DFT results

At the HSE06 ΔSCF level, an added Al atom (bonded to 5 O at 1.77 to 2.02 Å; 1.5 Å into the orthorhombic Hf0.5Zr0.5O2 from the interface) at an O vacancy with 2 Al in place of Hf and Zr beside it (charge +2; 1.2 Å into the orthorhombic Hf0.5Zr0.5O2 from the interface) in a stack of layer of (100)-oriented o-Hf0.5Zr0.5O2 with an amorphous SiO2 underlayer (remark: atoms' shifts narrowly missed their lab check; one small model of the interface; the alloy is an ordered stand-in) shows a core-level Al 2p binding energy (from the valence band maximum of orthorhombic Hf0.5Zr0.5O2, calibrated to one measured line) of 72.34 eV.
At the r2SCAN ΔSCF level, an added Al atom (bonded to 4 O at 1.78 to 1.82 Å; 3.1 Å into the orthorhombic Hf0.5Zr0.5O2 from the electrode's outer plane that the polarization points away from) at Al on Zr's site (3.1 Å into the orthorhombic Hf0.5Zr0.5O2 from the electrode's outer plane that the polarization points away from) in a stack of orthorhombic Hf0.5Zr0.5O2 capacitor with TiN(111) electrodes and an excess of 5.6 oxygen atoms per nm² (remark: atoms' shifts narrowly missed their lab check; one small model of the interface; the oxide has a head-to-head domain wall; the oxide's binding energies are probably too high) shows a Fermi-level-referenced Al 2p binding energy (calibrated with one measured line) of 75.31 eV.
According to r2SCAN ΔSCF on HSE06 geometries, an added Al atom (bonded to 4 N at 1.77 to 2.05 Å; 1.4 Å into the amorphous Si3N4 from the interface) at a Si dangling bond (backed by three N) with Al in place of the Si (charge +2; 1.4 Å into the amorphous Si3N4 from the interface) in a stack of SiO2/Si3N4 (remark: atoms' shifts narrowly missed their lab check; one small model of the interface; atoms move off their sites) has an Al 2p core-level binding energy referenced to the a-Si3N4 VBM (calibrated against one experimental line) of 75.60 eV.
At the r2SCAN ΔSCF level, an Al atom (bonded to 5 O at 1.76 to 2.12 Å; 5.0 Å into the amorphous Al2O3 from the electrode's outer plane) in a stack of amorphous Al2O3 sandwiched between TaN(001) electrodes (remark: atoms' shifts narrowly missed their lab check; one small model of the interface; the stack has a lower, rebuilt form; the oxide's binding energies are probably too high) shows a Fermi-level-referenced Al 2p binding energy (calibrated with one measured line) of 76.47 eV.